DFT results

When InGa2SbBi2 [P3m1] (+1.5% biaxial strain in the (0001) plane, other dimensions held) is calculated with r2SCAN+D3(BJ), the DOS within ~0.2 eV of EF is 0.054 states/eV per atom, the strain energy is 4.672 meV/atom and the mean in-plane stress σ∥ (positive = tensile) is 1.521 GPa. We ran DFT-PBE on β-tin Ge [I41/amd] and found that its DOS within ~0.2 eV of EF is 0.389 states/eV per atom, its mean Fermi velocity ⟨vF⟩ is 13.66 10⁵ m/s, its Hill shear modulus is 33.68 GPa, its VRH Young's modulus is 86.22 GPa, its Voigt-Reuss-Hill Poisson ratio ν_VRH is 0.280 and its polycrystalline longitudinal sound velocity is 4.250 km s⁻¹. In the lab, Ge (Fd-3m) shows a shear modulus of 54.5 GPa (isotropic aggregate from single-crystal elastic constants), a Young's modulus of 130 GPa, a Poisson's ratio of 0.28 and a longitudinal speed of sound of 5400 m/s. When NbOF2 [P4/mmm] is calculated with DFT-PBEsol, the DOS within ~0.2 eV of EF is 0.459 states/eV per atom and the mean Fermi velocity ⟨vF⟩ is 4.406 10⁵ m/s. When Heusler AlFe2V (-1.5% uniaxial strain along [001]) is calculated with WC (remark: doubtful), the DOS within ~0.2 eV of EF is 0.090 states/eV per atom. When Sr2Ni2O5 [P4/mmm] is calculated with rVV10, the DOS within ~0.2 eV of EF is 0.899 states/eV per atom, the spin polarisation near the Fermi level is -84.61 % and the largest local spin magnetic moment μ_spin is 1.144 μ_B. We ran BLYP on Fe2Si [P63/mmc] (on the lattice of Fe2Ge) and found that its DOS within ~0.2 eV of EF is 0.984 states/eV per atom, its spin polarisation near the Fermi level is -44.09 % and its largest local spin magnetic moment μ_spin is 2.186 μ_B. When CoRhAl6 [P-6m2] is calculated with DFT-PBEsol, the DOS within ~0.2 eV of EF is 0.200 states/eV per atom. When TaHfRu4Si4 [P4/mmm] is calculated with BLYP, the DOS within ~0.2 eV of EF is 0.566 states/eV per atom. When SbGa2P2As [Imm2] is calculated with DFT (r2SCAN), the DOS within ~0.2 eV of EF is 0.394 states/eV per atom. We ran DFT-PBEsol on MoWN2 [P63/mmc] (+1.6% biaxial strain in the (0001) plane) and found that its DOS within ~0.2 eV of EF is 0.362 states/eV per atom, its strain energy is 11.55 meV/atom and its mean in-plane stress σ∥ (positive = tensile) is 11.35 GPa. We ran DFT-PBE on NiCoGeSi [P21] (+1.2% uniaxial strain along [010]) and found that its DOS within ~0.2 eV of EF is 0.480 states/eV per atom, its strain energy is 0.811 meV/atom and its axial stress under uniaxial loading (tensile positive) is 1.817 GPa. When PtVS2Se2 [P-3m1] is calculated with rev-vdW-DF2, the DOS within ~0.2 eV of EF is 0.516 states/eV per atom, the spin polarisation near the Fermi level is 72.20 % and the largest local spin magnetic moment μ_spin is 1.320 μ_B.